Simulation summary

orthorhombic InSb₂Al₂P₅ (space group C222₁) / GGA-PBEsol / V/N 24.9 Å³ per atom
monoclinic Sn₃Ge₂ (space group Cm), strained +3.6% in shear between [100] and [010] / HSEsol / density of states within about 0.2 eV of the Fermi energy 0.372 states/eV per atom
rhombohedral Pb₄Pd₃ (space group R3̄m) / HSE (remark: doubtful: it includes the strain energy of another functional's geometry) / formation energy -0.34 eV per atom
monoclinic CuAuCs₂Te₂ (space group C2/m) / PET-OMat-S+D3(BJ) (machine-learned potential) / GH 4.00 GPa / VRH Young's modulus 10.73 GPa / νH 0.340 / polycrystalline longitudinal sound velocity 1.781 km s⁻¹ / vt (polycrystal) 0.877 km s⁻¹ / θD from elastic constants 84.64 K
In3GaS4 (space group Cm), -2% biaxial strain in the (100) plane / TASK / calculated minimum direct energy gap 2.426 eV
monoclinic SnCd₂GeP₂As₂ (space group C2) / GGA-PBEsol / formation energy -0.08 eV per atom
monoclinic GeCl₄ (space group C2/c) / HSE06+D3 / crystallographic density Dx 2.200 g/cm³ / mean nearest-neighbour distance 2.111 Å / lattice parameter along the a axis 11.87 Å / b 5.605 Å / lattice constant c 10.98 Å / lattice angle β of the conventional cell 117.5 °
monoclinic BiSrO₃ (space group P2₁/c), (010) biaxial strain, ε = +1.5% / r²SCAN (remark: doubtful) / mh* (harmonic average over directions) 0.941 mₑ
orthorhombic Ga₂O₃ (space group Pnma), ε = +2.25% along [100], all other strain components zero / rev-vdW-DF2 / mh* (harmonic average over directions) 3.577 mₑ / energy relative to the unstrained structure 4.472 meV per atom / uniaxial stress σ (positive in tension) 5.779 GPa
trigonal Pt₇Co₂ (space group P3̄1m) / MS-PBEl (remark: doubtful: it includes the strain energy of another functional's geometry) / formation energy -0.14 eV per atom
orthorhombic BiSr₂RbO₅ (space group Immm) / SevenNet-l3i5 (machine-learned potential) / B0 73 GPa
orthorhombic PbGe₃C (space group Imm2) / r²SCAN / V/N 19.6 Å³ per atom
rhombohedral Ga₂NP (space group R3m), pressurized to 8 GPa / PBEsol+D3(BJ) / density of states within about 0.2 eV of the Fermi energy 0.069 states/eV per atom
orthorhombic CoYCa (space group Cmcm), NSP calculation / r²SCAN / density of states within about 0.4 eV of the Fermi energy 1.105 states/eV per atom / E − E(FM start) 193.9 meV per Co atom
CoNi5Te8 (space group F-43m) / GGA-PBEsol / formation energy -0.22 eV per atom
orthorhombic CoIn₄ (space group Ibam) / GGA-PBEsol / B0 64 GPa